DFT results

Compound, Symmetry, Case, Theory, Softest optical mode frequency at q = 0 (negative if unstable) [cm⁻¹]
orthorhombic NbIr2Rh, Cmcm, -, MACE-MPA-0 (machine-learned potential), 96.13
tetragonal ScPd6Bi, P4/mmm, -, SevenNet-l3i5 (machine-learned potential), 63.52
tetragonal Ru2CuAl, P4/mmm, -, PET-OMat-S (machine-learned potential), 13.63
monoclinic C7H5IO2, P21, -, rVV10, 27.45
rhombohedral In5N3Sb2, R3m, -, MACE-MPA-0 (machine-learned potential), 15.58
TaRu5Si4, P4/mmm, -, MACE-MPA-0 (machine-learned potential), 53.76
rhombohedral Ga2SeS, R3m, biaxially strained by +2% in the (0001) plane, r2SCAN+D3(BJ), 64.02
rhombohedral Hf2ReMn3, R-3m, -, MACE-MPA-0 (machine-learned potential), 69.81
trigonal ScLaAl2O6, P-3m1, -, SevenNet-l3i5+D3(BJ) (machine-learned potential), 106.2
tetragonal XeF4, I4/m, at p = 8 GPa, r2SCAN+D3(BJ), 185.2
Sn2HfS6, -, ultrathin sheet, DFT (r2SCAN), 35.13
orthorhombic PtCo5Al6, Cmmm, -, PET-OMat-S (machine-learned potential), 115.6
CO2, P42/mnm, at 2 GPa, r2SCAN+D3(BJ), 129.1
trigonal NiAuAl4, P3m1, -, PET-OMat-S (machine-learned potential), 60.17
SrCdS2O8, R-3, -, SevenNet-l3i5 (machine-learned potential), 55.03
orthorhombic Ru3Si2B2, Cmmm, -, hybrid DFT (HSE06), -110.1